Computed values

1. Ag1 Au2 Cu5 in Pbam: r²SCAN resistivity–mean free path product along the worst axis 10.3 ×10⁻¹⁶ Ω m²
2. Ca2Rh4AlSi3 in P-4m2: r²SCAN resistivity–mean free path product along the worst axis 27.4 ×10⁻¹⁶ Ω m²